First-principles data

zinc-blende AsGa, gallium antisite on the arsenic site complexed with silicon on the arsenic site, charge +1, spin 1, about Cs symmetry, nucleus: As with 4 Ga at 2.43 to 2.47 Å, 4.03 Å from the atom with the most spin, mean of 2 alike; HSE (remark: the ground state is unsure; the isotropic part lacks core polarization; in a test radical the isotropic part was over 25% off the all-electron value); arsenic-75 hyperfine tensor eigenvalue with the smallest absolute value 2.45 MHz; ⁷⁵As hyperfine principal component A2 (ordered by magnitude) 3.83 MHz; largest-magnitude principal value of the ⁷⁵As hyperfine tensor 30.3 MHz